With r²SCAN, we obtain for Ni3Si7 [Im-3m, No. 229] a maximum phonon frequency ω_max at the Gamma point (no NAC) of 496 cm^-1, a frequency of the lowest-lying optical mode of 31 cm^-1 and a root mean square phonon frequency ω_rms of 247 cm^-1.
With r²SCAN+rVV10, we obtain for barium fluorohydride [P4/nmm, No. 129] a maximum phonon frequency ω_max at the Gamma point (no NAC) of 1037 cm^-1, a wavenumber of the most intense infrared absorption band of 768 cm^-1, a strongest IR peak intensity normalized to the sum of all IR intensities of 59 %, an I_IR of the most intense line of 1792 km/mol per formula unit and a total integrated infrared absorption intensity per unit volume of 58.65 km/mol per Å³.
With r²SCAN, we obtain for NaLuW2O8 [I-4] a maximum phonon frequency ω_max at the Gamma point (no NAC) of 922 cm^-1, a phonon frequency ω of the strongest Raman-active mode with 120 < ω < 400 cm⁻¹ of 336 cm^-1, a Raman scattering efficiency of the strongest peak in the 120–400 cm⁻¹ range of 156.4 10⁻⁹ per cm and steradian, a total Raman scattering efficiency in the 120–400 cm⁻¹ range (excluding LO modes) of 406.5 10⁻⁹ per cm and steradian and a fraction of the full spectrum's integrated Raman intensity due to the strongest line from 120 to 400 cm⁻¹ of 13 %.
With r²SCAN, we obtain for cobalt diphosphide [Pa-3, No. 205] a maximum phonon frequency ω_max at the Gamma point (no NAC) of 440 cm^-1 and a frequency of the lowest-lying optical mode of -63 cm^-1.
With r²SCAN+rVV10, we obtain for Sn2RbCl5 [I4/mcm, No. 140] a maximum phonon frequency ω_max at the Gamma point (no NAC) of 256 cm^-1, a phonon frequency ω of the strongest Raman-active mode with 120 < ω < 400 cm⁻¹ of 226 cm^-1, a Raman scattering efficiency of the strongest peak in the 120–400 cm⁻¹ range of 503.4 10⁻⁹ per cm and steradian, a total Raman scattering efficiency in the 120–400 cm⁻¹ range (excluding LO modes) of 646.4 10⁻⁹ per cm and steradian and a fraction of the full spectrum's integrated Raman intensity due to the strongest line from 120 to 400 cm⁻¹ of 35 %.
With r²SCAN, we obtain for Al3NiY [Pnma, No. 62] a maximum phonon frequency ω_max at the Gamma point (no NAC) of 392 cm^-1, a frequency of the lowest-lying optical mode of 95 cm^-1 and an Y vibrational wavenumber (in phase with its own images) of 148 cm^-1.
Calculations on rubidium thiocyanate [Pbcm, No. 57] with r²SCAN+rVV10 yield a maximum phonon frequency ω_max at the Gamma point (no NAC) of 2085 cm^-1, a phonon frequency ω of the strongest Raman-active mode with 120 < ω < 400 cm⁻¹ of 155 cm^-1, a Raman scattering efficiency of the strongest peak in the 120–400 cm⁻¹ range of 181.2 10⁻⁹ per cm and steradian, a total Raman scattering efficiency in the 120–400 cm⁻¹ range (excluding LO modes) of 432.4 10⁻⁹ per cm and steradian and a fraction of the full spectrum's integrated Raman intensity due to the strongest line from 120 to 400 cm⁻¹ of 22 %.
Calculations on YTl2LiCl6 [R-3, No. 148] with r²SCAN+rVV10 yield a maximum phonon frequency ω_max at the Gamma point (no NAC) of 295 cm^-1.
With r²SCAN, we obtain for VBiCa2O6 [Cmc21, No. 36] a maximum phonon frequency ω_max at the Gamma point (no NAC) of 859 cm^-1, a phonon frequency ω of the strongest Raman-active mode with 700 < ω < 1400 cm⁻¹ of 849 cm^-1, a Raman scattering efficiency of the strongest peak in the 700–1400 cm⁻¹ range of 214.7 10⁻⁹ per cm and steradian, a total Raman scattering efficiency in the 700–1400 cm⁻¹ range (excluding LO modes) of 235.7 10⁻⁹ per cm and steradian and a fraction of the full spectrum's integrated Raman intensity due to the strongest line from 700 to 1400 cm⁻¹ of 22 %.
Calculations on PtCdF6 [R-3, No. 148] with r²SCAN yield a maximum phonon frequency ω_max at the Gamma point (no NAC) of 613 cm^-1, a position of the strongest Raman peak of 613 cm^-1, an absolute Raman efficiency of the dominant line at wavenumbers greater than 50 cm⁻¹ of 238.5 10⁻⁹ per cm and steradian, a total Raman scattering efficiency above 50 cm⁻¹ (excluding LO modes) of 618.8 10⁻⁹ per cm and steradian and an integrated intensity of the dominant Raman line normalised to the sum over all lines above 50 cm⁻¹ (LO lines excluded) of 39 %.
Calculations on NaLuRuH6 [F-43m] with r²SCAN yield a maximum phonon frequency ω_max at the Gamma point (no NAC) of 1918 cm^-1, a position of the strongest Raman peak of 838 cm^-1, an absolute Raman efficiency of the dominant line at wavenumbers greater than 50 cm⁻¹ of 1326.7 10⁻⁹ per cm and steradian, a total Raman scattering efficiency above 50 cm⁻¹ (excluding LO modes) of 3214.6 10⁻⁹ per cm and steradian and an integrated intensity of the dominant Raman line normalised to the sum over all lines above 50 cm⁻¹ (LO lines excluded) of 41 %.
Calculations on Li2Ca2C3O9 [C2, No. 5] with r²SCAN yield a maximum phonon frequency ω_max at the Gamma point (no NAC) of 1479 cm^-1, a wavenumber of the most intense infrared absorption band of 1403 cm^-1, a strongest IR peak intensity normalized to the sum of all IR intensities of 21 %, an I_IR of the most intense line of 2327 km/mol per formula unit and a total integrated infrared absorption intensity per unit volume of 61.86 km/mol per Å³.